Computed values

Within DFT-r2SCAN, FeCo2Ir2ZnGa2 (space group P4/mmm) (2 + 2 superlattice) is found to have a D(E) averaged from about 0.4 eV below to about 0.4 eV above EF of 0.449 states/eV per atom, a near-EF spin polarization of -23.97 %, an arithmetic mean of the Voigt and Reuss shear moduli of 98.96 GPa, a Young's modulus E in the Hill approximation of 256.5 GPa, an elastic constant C11 of 368.1 GPa and an elastic constant C12 of 109.2 GPa.
tetragonal Ga₂Zn₂Y (space group P4/nmm, tetragonal) was studied in DFT-PBEsol, where its average volume per atom equals 17.5 Å³/atom.
Within AM05, tetragonal Hf₂Ge (space group I4/mcm, tetragonal) is found to have an average volume per atom of 18.8 Å³/atom.
Nb6GeSb (space group P-4m2) (2 + 2 superlattice) was studied in DFT-r2SCAN, where its mass density equals 8.799 g/cc, its average nearest-neighbor distance ⟨dNN⟩ equals 2.651 angstrom, its a-axis lattice constant equals 5.223 angstrom, its unit-cell edge length c equals 10.40 angstrom, its average distance between Ge and its 12 nearest neighbours equals 2.893 angstrom and its average distance between Sb and its 12 nearest neighbours equals 2.939 angstrom.